Simulation summary

When the reaction HF(g) → F(surface) + 1/2 H2(g) on initially bare NiSi(010), in the setting Pnma, whose b is the shortest axis, after adsorbing 14.2 F per nm² (1.13 nm² cell) is calculated with RPBE//r2SCAN+rVV10 (remark: not checked against measurements; a rebuilt layer, which a real surface needn't reach; the starting surface has a lower form), the mean reaction energy between zero coverage and this coverage is -0.95 eV.
When Gd,F-codoped monoclinic Hf0.5Zr0.5O2 (P21/c) with Gd on 6.25% of cation sites and F on 3.12% of anion sites (no applied stress, one SQS realization with cell contents Hf15Zr15Gd2O62F2) is calculated with LDA (remark: not checked against measurements), the pseudocubic lattice parameter, shortest axis is 5.102 Å, the second-longest pseudocubic lattice parameter is 5.177 Å and the longest pseudocubic lattice parameter is 5.252 Å.
When an inhibitor layer of butanethiol (bound by BuSH + NH2* → C4H9S* + NH3) on 2×1 reconstruction of Si(100) with one NH2 and one H coadsorbed on each dimer and NH2 at the same end of every dimer in a row (supercell area of 1.18 nm²) is calculated with r2SCAN+rVV10 (remark: this method missed its lab check on layers' densities and losses; this layer may not form), the saturation uptake per unit area, until sites run out or further molecules gain over 0.5 eV less than the first is 3.4 molecules per nm².
We ran ωB97M-V//ωB97X-D3(BJ) on the gas-phase ion-pair formation e⁻ + Si(NH2)(NMe2) → Si(NH2)⁺ + NMe2⁻ + e⁻ (remark: not checked against measurements) and found that its reaction threshold energy from thermochemistry at 0 K is 9.94 eV.
When an isolated pair of neutral Pd and Tl atoms (lowest electronic state found, the interaction energy over the bare nuclei's repulsion) is calculated with scalar-relativistic r2SCAN (remark: not checked against measurements), the screening function Φ(R = 0.9 Å) is 0.00813 and the screening function Φ(R = 1 Å) is 0.00573.
We ran RPBE on the Σ3 (110) twist grain boundary in rock-salt TiN (remark: not checked against measurements) and found that its W_sep is 2.45 J/m^2.
When the surface reaction CH3NH2_ads → CH3NH_ads + H_ads on RhAl(110), Al/Rh termination is calculated with RPBE//rev-vdW-DF2, the forward activation barrier from the adsorbed reactant is 1.19 eV and the E_TS relative to the gas-phase reactant is 0.70 eV.
When the gas-phase reaction Lu(NMe2)3 → LuH(NMe2)2 + MeN=CH2 is calculated with transition-state theory on PBE0-D3(BJ) (remark: not checked against measurements; the saddle lies below the separated products), the log10 of the high-pressure-limit unimolecular rate constant k∞ in s⁻¹ at 200 °C is -2.2, the log10 of the high-pressure-limit unimolecular rate constant k∞ in s⁻¹ at 300 °C is 1.5 and the log10 of the high-pressure-limit unimolecular rate constant k∞ in s⁻¹ at 400 °C is 4.1.
When a Zn atom (neighbours O at 1.88, 1.89, 1.97 and 2.13 Å; nearest metal Ga at 2.92 Å; 4.53 Å from the defect) at an O vacancy (charge +1; the missing O was bonded to 1 Ga and 2 Zn; nearest metals Zn at 1.8 Å, Ga at 1.8 Å, Zn at 2.3 Å, Zn at 2.6 Å and Zn at 3.2 Å) in a-InGaZnO4 is calculated with r2SCAN (remark: not checked against measurements; a learned potential made the glass; it may ionize in a larger cell; the isotropic part lacks core polarization; this form is never the stable one in HSE06), the isotropic HFCC of ⁶⁷Zn is 16.5 MHz, the principal ⁶⁷Zn HFCC (smallest in magnitude) is 15.7 MHz, the ⁶⁷Zn hyperfine principal value (intermediate in magnitude) is 16.0 MHz and the largest-magnitude principal value of the ⁶⁷Zn hyperfine tensor is 17.8 MHz.
We ran r2SCAN on Nb on Ir's site next to a vacancy of Ir in fcc Ir (Fm-3m) (in the lowest form on its migration path) (remark: a rival form or path lies close; the same calculation in PBEsol missed its lab check) and found that its relaxation volume is -2.5 Å^3.
When an O atom (of a hydroxyl; neighbours Ga at 1.96 Å (which has 4 O), Zn at 1.99 Å (4 O), Zn at 2.14 Å (4 O); H at 1.017 Å; 1.02 Å from the defect) at interstitial H (charge -1; as a hydroxyl; nearest metals Ga at 2.4 Å, Zn at 2.5 Å, Zn at 2.5 Å, Zn at 2.7 Å and Ga at 2.7 Å) in amorphous In-Ga-Zn oxide (In:Ga:Zn = 1:3:2) is calculated with LAK ΔSCF on r2SCAN geometries (remark: a learned potential made the glass; metals trap two of the electrons, and in HSE06 such forms are almost never as stable as charge +1; includes a lasting rearrangement of the glass; without the cell's charged background, about 0.2 eV higher per unit of positive charge), the O 1s chemical shift in binding energy, referenced to the average of all O sites in the defect-free film is 1.72 eV.
When the polar orthorhombic Pca21 phase of ZrO2 in which yttrium replaces 6.25% of the cations, filling consecutive cation planes normal to c one at a time, and 1.56% of the oxygen atoms are removed for charge balance (zero external stress, Zr30Y2O63 periodic cell, one domain, index 1 for the long axis and 3 for the polar axis, pointing along P relative to fluorite) is calculated with r2SCAN (remark: not checked against measurements), the elastic tensor component C44 is 73 GPa, the elastic tensor component C55 is 67 GPa and the elastic tensor component C66 is 99 GPa.
We ran r2SCAN on Co substituting for Al at the Σ3 (112)[1-10] symmetric tilt grain boundary in CsCl-type NiAl (2.49 solutes per nm² of boundary) and found that its minimum Co-Ni distance is 2.44 Å, its minimum Co-Al distance is 2.45 Å, its solute-induced expansion normal to the boundary (relative to the clean boundary) is -0.03 Å and its magnetic moment of the Co solute is 1.89 Bohr magnetons.
We ran ωB97M-V/SMD//B3LYP-D4 with no outer waters on aqueous [Ga(C2H5O7P2)(OH)(H2O)2]⁻ (trigonal bipyramidal, singlet, ligand bound by 2 phosphoryl O, protonated at alcohol O and phosphoryl O; ligand, in any protonation state: 1-hydroxyethane-1,1-diphosphonate) and found that its ε_HOMO is -9.665 eV, its LUMO energy (may be a diffuse state) is 0.592 eV, its Gibbs energy of solvation in a continuum solvent is -338.7 kJ mol⁻¹ and its dipole moment relative to the centre of mass is 7.63 D.
We ran r2SCAN+rVV10 on polar orthorhombic ZrO2 (space group Pca2_1) with 3.12% of the cations replaced by La and 3.12% by Nb (no applied stress, one SQS realization with cell contents Zr30LaNbO64) and found that its effective number of nearest neighbors of La is 6.8, its mean bond length of lanthanum atoms is 2.369 Å, its effective number of nearest neighbors of Zr is 6.7, its mean bond length of zirconium atoms is 2.147 Å, its effective number of nearest neighbors of Nb is 6.4 and its mean bond length of niobium atoms is 2.044 Å.
We ran r2SCAN on a Ga atom (bonded to 4 O; 3.58 Å from the defect) at an O vacancy holding two H (charge +2; as one H on metal and a hydroxyl; the missing O was bonded to 1 Ga and 3 Zn; nearest metals Ga at 1.8 Å, Zn at 2.1 Å, Zn at 2.3 Å, Zn at 2.8 Å and Zn at 3.3 Å) in amorphous multicomponent oxide with In, Ga and Zn cations in a mole ratio of 1:3:6 (remark: not checked against measurements; a learned potential made the glass; the structure isn't a minimum in HSE06; without the cell's charged background, about 0.2 eV higher per unit of positive charge; with the core hole its sign may differ) and found that its initial-state Ga 1s core-level shift (CLS) from the mean Ga binding energy in the defect-free film is 0.20 eV and its defect-induced initial-state shift in the Ga 1s binding energy of the same atom is 0.04 eV.